Simulation summary

When Mg at the Σ3 (112)[11̄0] coherent twin boundary in bcc Mo (substituting for Mo, 1.37 solute atoms per nm²) is calculated with r2SCAN (remark: the solute's site lies off the boundary plane), the shortest Mg-Mo distance is 2.72 Å, the Bader charge of the Mg solute is 1.55 e and the expansion normal to the boundary, relative to the clean one is 0.01 Å.